First-principles data

| crystal | symmetry | case | theory | result |
|---|---|---|---|---|
| TaNb3N4 | Pmm2 | Sb substituting for Nb (site 3 of 3), 8.33% Sb | DFT-LDA | lattice constant a 2.928 Å; lattice constant b 5.744 Å; lattice constant c 5.064 Å; mean distance from the doped site to its 6 nearest neighbours 2.361 Å; change in volume per atom 1.406 % |
| MoB2 (molybdenum diboride) | P6_3/mmc | nitrogen-on-boron substitution (site 2 of 3), 1 of 32 replaced | GGA-PBE | lattice constant a 3.002 Å; lattice constant c 14.13 Å; mean distance from the doped site to its 3 nearest neighbours 1.649 Å; change in volume per atom -0.074 % |
| SiSe2 (silicon(IV) selenide) | P2_1/c | - | r2SCAN+D3(BJ) | lattice constant a 6.308 Å; lattice constant b 16.98 Å; lattice constant c 6.172 Å; β of the conventional cell 100.8 ° |
| Li2ZrRh4Bi | R-3m | - | GGA-PBE | lattice constant a 4.455 Å; lattice constant c 21.86 Å |